Simulation summary

bare Co(0001), surface Co atom (bonded to 9 Co, and to O of the adsorbate; 0.1 Å above the adsorbate-free surface's top heavy atom; one of 2 alike) beside intact adsorbed butanal, coverage 1.19 per nm² / r2SCAN ΔSCF on r2SCAN+rVV10 geometries (remark: its lab check passed, but had no case like this; about the mean of a spin-split line) / Co 2p3/2 BE shift from the substrate signal: -0.05 eV / initial-state contribution to the substrate-referenced cobalt 2p3/2 binding-energy shift: -0.11 eV / ΔBE_final(Co 2p3/2) vs. substrate peak: 0.06 eV